Calculated properties

HSE run on orthorhombic ZnGeN2 in Pna21 finished: theoretical bandgap = 3.21 eV [observed: band gap = 3.3 eV (approximate value)]
GGA-PBE run on orthorhombic sodium perchlorate in C2221 finished: net spin moment = 0.00 μ_B/atom
r2SCAN+rVV10 run on triclinic F8PbZr in P-1 finished: calculated density = 6.22 g/cm3, atomization energy per atom = 4.70 eV/atom
r²SCAN run on hexagonal BrLiNa6S3 in P63mc finished: ΔHf = -1.35 eV/atom
HSEsol run on tetragonal ordered Cd0.25Zn0.75Te in I-42m finished: mean atomic volume = 29.4 Å3/atom
HSE06+D3 run on InGaSeS in P-3m1 finished: theoretical bandgap = 1.71 eV
r²SCAN run on rhombohedral Al3Co4GeNb in R3m finished: net spin moment = 0.04 μ_B/atom
r²SCAN run on orthorhombic gallium tribromide in I222 finished: high-frequency relative permittivity = 3.25
r²SCAN run on hexagonal Ni3Os5 in P-6m2 finished: shear modulus = 153 GPa, Young's modulus (Y) = 400 GPa
GGA-PBE run on Pa2RuSb4 in P-4m2 finished: calculated density = 9.82 g/cm3, E_compound − E_competing phases = 36 meV per atom, atomization energy per atom = 4.98 eV/atom, N(EF) = 0.80 per eV per atom
r²SCAN run on tetragonal CuRhZr4 in I422 finished: net spin moment = 0.00 μ_B/atom
r2SCAN+D4 run on monoclinic Br4ClSb in C2/m finished: net spin moment = 0.00 μ_B/atom
r²SCAN run on KLaMg2Pb2 in P4/nmm, no spin finished: calculated density = 5.62 g/cm3, atomization energy per atom = 2.80 eV/atom, N(EF) = 0.38 per eV per atom
GGA-PBE run on tetragonal Hf2InPt2 in P4/mbm finished: mean atomic volume = 19.5 Å3/atom
r2SCAN+rVV10 run on orthorhombic CuRbSc2Se4 in Cmcm finished: ΔHf = -1.57 eV/atom
r2SCAN+rVV10 run on monoclinic As2KNbO8 in C2/m finished: net spin moment = 0.00 μ_B/atom
r²SCAN run on orthorhombic Ir2Ta in Cmcm finished: mean atomic volume = 15.3 Å3/atom
DD-r2SCANH with spin-orbit coupling run on orthorhombic CClLaN2 in Pnma finished: DD-r²SCANH direct–fundamental gap difference Eg,dir − Eg = 0.36 eV
G0W0 from r2SCAN (with r2SCAN's spin-orbit coupling added) run on orthorhombic AtF6Tl in Cmme finished: smallest direct bandgap in single-shot GW (G₀W₀) with spin–orbit effects = 4.74 eV, theoretical G0W0+SOC direct–fundamental gap difference = 0.05 eV
GGA-PBE run on YGaF6 in P-31c finished: theoretical direct gap Eg^dir = 6.53 eV
r2SCAN+rVV10 run on monoclinic AgS4TaTl2 in Cm finished: net spin moment = 0.00 μ_B/atom
GW (G0W0 from r2SCAN) run on rhombohedral B2F7Na in R-3, start: r²SCAN finished: theoretical bandgap = 14.22 eV
r²SCAN run on LaMnNi4 in P63/mmc finished: mean atomic volume = 14.7 Å3/atom
r²SCAN run on monoclinic BO6Sr2Ta in P21/m finished: ΔHf = -3.13 eV/atom
r²SCAN run on LiNi2Ga in Fm-3m finished: net spin moment = 0.09 μ_B/atom
r²SCAN run on ZrCoGeH in P4/nmm finished: ΔHf = -0.55 eV/atom
r2SCAN+rVV10 fit to orders, mean field run on tetragonal vanadium(III) oxyfluoride in P41212, transition: Curie finished: Curie temperature TC in the mean-field approximation (energy-mapping method) = 291 K
r2SCAN+rVV10 run on RbHgSbSe3 in P21/c finished: ΔHf = -0.63 eV/atom
r2SCAN+rVV10 run on hexagonal Ba2Bi2Mn2O in P63/mmc finished: theoretical direct gap Eg^dir = 0.95 eV
r²SCAN run on orthorhombic lithium metaborate in P212121 finished: net spin moment = 0.00 μ_B/atom
r²SCAN run on monoclinic Mg3Rh in C2/m finished: calculated density = 4.02 g/cm3, E_compound − E_competing phases = 18 meV per atom, atomization energy per atom = 2.97 eV/atom, N(EF) = 0.34 per eV per atom
DD-r2SCANH with spin-orbit coupling run on K2PtP2 in Cmcm finished: theoretical bandgap = 1.27 eV